DFT-r2SCAN gives GaMo₂ (space group #164) a D_calc of 9.46 g/cc, a ΔE vs. competing phases of 163 meV/atom, an E_coh per atom of 4.71 eV/atom and a Fermi-level density of states of 0.57 per eV per atom. Measurements on BiYTe3 (Bi2Te2S type, R-3m) find a density of 6.78 g/cm³ (directly measured density). vdW-DF-cx predicts that BiYTe₃ (space group #160) has a D_calc of 6.77 g/cc and a ΔE vs. competing phases of 31 meV/atom. When PtBi2 (pyrite, Pa-3) is measured, the density is 13.526 g/cm³ (298 K). r²SCAN+D4 gives trigonal platinum dibismuthide (space group #157) a D_calc of 12.96 g/cc, a ΔE vs. competing phases of 56 meV/atom and a Fermi-level density of states of 0.31 per eV per atom. DFT-r2SCAN predicts that CsTbSe4 (space group P4/nbm) has a D_calc of 5.63 g/cc and a ΔE vs. competing phases of -1 meV/atom.